crystal & theory & remark & electron Schottky barrier [eV] & hole Schottky barrier [eV] \\
\hline
P42/mnm TaO2(100) on Pnma SnSe(100) & r2SCAN+rVV10 with HSE06 band edges & this method failed a lab check: a barrier's change between two metals on one substrate & -0.132 & 1.12 \\